## protonolysis reaction AlCl3 + (CH3)3CNH2 → Al((CH3)3CNH)Cl2 + HCl in the gas phase
collision-limit rate theory on PW6B95-D3(BJ)//ωB97X-D3(BJ) results
remark: the same calculation in ωB97M-V missed its lab check on rates; no saddle was found, and the real rate may be far lower; the pair may be trapped as a complex
log10 k∞ at 100 °C (upper limit, k∞ in cm³ molecule⁻¹ s⁻¹): -18.0
log10 k∞ at 200 °C (upper limit, k∞ in cm³ molecule⁻¹ s⁻¹): -16.4
log10 k∞ at 300 °C (upper limit, k∞ in cm³ molecule⁻¹ s⁻¹): -15.4
log10 k∞ at 400 °C (upper limit, k∞ in cm³ molecule⁻¹ s⁻¹): -14.7

## amorphous HfO2 with 6.7 OH per nm², reaction Hf(NMe2)4 → HfC8H24N4(H)* (in which the surface's O-H bond parts, with what it took from the surface in brackets; Hf(NMe2)4 = tetrakis(dimethylamido)hafnium) at a full inhibitor layer of methanethiol (bound by MeSH + OH* → CH3S* + H2O; 3.3 per nm²), 1.19 nm² cell
r²SCAN+rVV10 results
remark: not checked against measurements; from a constrained structure, not a true saddle; one patch of a glass that a learned potential made
TS energy relative to separated reactants: -1.29 eV
ΔETS = ETS(with inhibitor) − ETS(without inhibitor), best site on each surface: 1.16 eV

## the reaction PhMe* + O* → cyclo[C(CH2)CHCHCHCHCH]* + OH* on Mo(110)
harmonic transition-state theory on r²SCAN+rVV10//rev-vdW-DF2 results
remark: the same calculation in rev-vdW-DF2 missed its lab check on barriers
log10 of the site-normalized forward rate constant in s⁻¹ at unit coverages, 200 °C: 1.0
log10 of the site-normalized forward rate constant in s⁻¹ at unit coverages, 300 °C: 3.0
log10 of the site-normalized forward rate constant in s⁻¹ at unit coverages, 400 °C: 4.4
300 °C reverse rate constant per site at unit coverages, log10(k/s⁻¹): 5.2

## amorphous InZnO_x (In/Zn = 5/1), O atom (neighbours Zn at 2.05 Å (which has 5 O), In at 2.17 Å (4 O), In at 2.22 Å (4 O), In at 2.23 Å (5 O); 1.99 Å from the defect) at an O vacancy (charge +1; the missing O was bonded to 2 In and 1 Zn; nearest metals In at 1.6 Å, Zn at 2.1 Å, In at 2.5 Å, In at 2.6 Å and Zn at 2.7 Å)
DFT-r2SCAN results
remark: a learned potential made the glass; it may ionize in a larger cell; this form is never the stable one in HSE06
s-like net spin within the atom's PAW radius: 0.010 electrons
np↑ − np↓ within the atomic PAW sphere: 0.078 electrons

## the gas-phase dissociation Mo(CO)(CNMe)⁺ → Mo(CO)⁺ + CNMe, CNMe: methyl isocyanide
ωB97M-V//ωB97X-D3(BJ) results
remark: not checked against measurements; unsure, as CCSD(T) disagrees
fragmentation energy at 0 K: 2.30 eV

## nitrogen-containing SiO2 on the ±(0001) surfaces of 4H-SiC, Si atom (bonded to 1 H at 1.75 Å and 3 C at 1.82 to 1.86 Å; bonded to the added H; 6.0 Å into the 4H-SiC from the interface at the Si face (0001) of 4H-SiC) at interstitial H (charge +1; 4.5 Å into the 4H-SiC from the interface at the Si face (0001) of 4H-SiC) in a stack
r²SCAN ΔSCF on HSE06 geometries results
remark: atoms' shifts narrowly missed their lab check; one small model of the interface; the frozen core made Si's shifts 12% too large in test molecules
ΔBE(Si 2p) vs. the interior average of defect-free 4H-SiC: 1.11 eV

## gas-phase dissociative ionization e⁻ + Hf(NMe2)3(NEtMe) → Hf(NMe2)2(NEtMe) + NMe2⁺ + 2 e⁻
B2GP-PLYP-D3(BJ)//ωB97X-D3(BJ) results
remark: not checked against measurements; a ground state's spin is unsure; the ion is taken intact, though it has a lower isomer
thermochemical threshold Eth(0 K): 13.03 eV

## I in place of one Al atom 2.9 Å below the Al-terminated NiAl(100) surface
RPBE on rescaled rev-vdW-DF2 geometries results
remark: the same calculation in rev-vdW-DF2 missed its lab check on pure metals; the clean slab may be magnetic
E_sub (I from HI(g) − ½H2(g), Al to Al(s)): 4.78 eV

## elementary step SiHF* → SiF* + H* on the Si-terminated (011) surface of MnP-type RhSi (axes b < a < c)
r²SCAN+rVV10//rev-vdW-DF2 results
remark: the same calculation in rev-vdW-DF2 missed its lab check
reaction barrier measured from the adsorbed reactant: 0.45 eV

## monoclinic P21/c phase of ZrO2 with 1.56% uncompensated vacancies on the O sublattice, constrained to polar-phase (001) (ε_biaxial = -2%), own most stable orientation, Zr32O63 per cell
r²SCAN+rVV10 results
mass per unit volume: 6.006 g/cc
effective polar phonon frequency ω_eff: 371 cm-1

## Mo-terminated A15 Mo3Si(001) / 7 Cl atoms per nm² / Mo2Si-terminated A15 Mo3Si(001) junction, stacking from bottom to top, close-packed rows parallel
r²SCAN + Landauer transport results
remark: this method missed its lab check on sharp joins of pure metals; an idealized interface; may not be converged; a lower structure may exist
RA: 2.31 fΩ m²
mean electron reflectivity: 65.0 %
Landauer conductance per unit area: 0.2816 ×10¹⁵ S/m²

## additional molybdenum atom in an amorphous SiBCN matrix containing 8% hydrogen, mean over the most stable site of each cell
DD-PBE0 on r²SCAN geometries results
remark: not checked against measurements; the glass is a bond-switching model; the guest binds to a flaw of the glass in some cells; this method may prefer other sites
ε(0/+1) − Ev: 1.75 eV